Calculated properties

Calculations on TiN with r2SCAN meta-GGA yield a r2SCAN full-QHA average linear CTE at room temperature of 7.2 ppm/°C and a r²SCAN fraction of the positive part of CTE(300 K) compensated by modes with γi < 0 of 0.00 %. Measurements on it find a linear thermal expansion coefficient of 9.3 10⁻⁶/K (cubic).
With r2SCAN meta-GGA, we obtain for Ir2ZrIn [#139] a r2SCAN full-QHA average linear CTE at room temperature of 8.5 ppm/°C and a r²SCAN fraction of the positive part of CTE(300 K) compensated by modes with γi < 0 of 0.00 %.
Calculations on olivine-type NaHoGeO4 with r2SCAN meta-GGA yield a r2SCAN full-QHA average linear CTE at room temperature of 8.8 ppm/°C and a r²SCAN fraction of the positive part of CTE(300 K) compensated by modes with γi < 0 of 3 %.
Calculations on pyrochlore Nd2Zr2O7 with r2SCAN meta-GGA yield a r2SCAN full-QHA average linear CTE at room temperature of 12.5 ppm/°C and a r²SCAN fraction of the positive part of CTE(300 K) compensated by modes with γi < 0 of 0.00 %. Experiment gives it a linear thermal expansion coefficient of 9.6 10⁻⁶/K.
Calculations on MAX-phase Cr2AlC with r2SCAN meta-GGA yield a r2SCAN full-QHA average linear CTE at room temperature of 9.7 ppm/°C and a r²SCAN fraction of the positive part of CTE(300 K) compensated by modes with γi < 0 of 0.00 %. Experiment gives it a linear thermal expansion coefficient of 13.3 10⁻⁶/K (211 MAX phase, polycrystal, dilatometry).
With r2SCAN meta-GGA, we obtain for Ag2ZnSiTe4 [I-4] a r2SCAN full-QHA average linear CTE at room temperature of 9.8 ppm/°C, a r²SCAN fraction of the positive part of CTE(300 K) compensated by modes with γi < 0 of 18 %, a lowest principal thermal expansivity at room temperature from r²SCAN of -1.6 ppm/°C and a maximum directional CTE α_max (r2SCAN, 300 K) of 14.6 ppm/°C.
Calculations on CuAu-I-type GaSb0.5As0.5 with r2SCAN+rVV10 yield a r2SCAN full-QHA average linear CTE at room temperature of 6.7 ppm/°C and a r²SCAN fraction of the positive part of CTE(300 K) compensated by modes with γi < 0 of 11 %.
With r2SCAN meta-GGA, we obtain for TiNb2C2 [#166] a r2SCAN full-QHA average linear CTE at room temperature of 5.2 ppm/°C and a r²SCAN fraction of the positive part of CTE(300 K) compensated by modes with γi < 0 of 0.00 %.